Simulation summary

antimony selenobromide (No. 11), (100) facet / r2SCAN+D4 / surface energy: 0.16 J/m²
Ti6O11 (No. 12) / r2SCAN / formation energy: -3.27 eV per atom; vs lab value: Ti6O11 (P-1): formation enthalpy -3.1996 eV/atom (298 K)
Li8ThO6 (No. 148) / r2SCAN / density: 4.18 g/cm³ / energy above competing phases: 59 meV/atom / cohesive energy: 4.74 eV/atom
KYbP2O7·2H2O (No. 14) / HSE06 / calculated band gap: 4.78 eV